Computed values

Compound, Symmetry, System, Functional, B_0 [GPa]
Nb3GaN, "Cmcm, no. 63", -, r2SCAN, 220
BaAgCuSb2, "P4/nmm, no. 129", -, PBEsol, 66
LiAgScAlS4, "I-4, no. 82", on the lattice of LiAgAlGaS4, PBEsol, 65
Y4STe5, C2/m, -, r2SCAN, 34
C4H4I2ZnN2, C2/c, -, rVV10, 18
Ni3Sn2Sb, "Cmcm, no. 63", -, PET-OMat-S (machine-learned potential), 114
MgCdHgTe3, "C222_1, no. 20", -, PET-MAD-S 1.6+D3(BJ) (machine-learned potential), 40
ZrHf2Al4, I4/mmm, -, SevenNet-0 (machine-learned potential), 102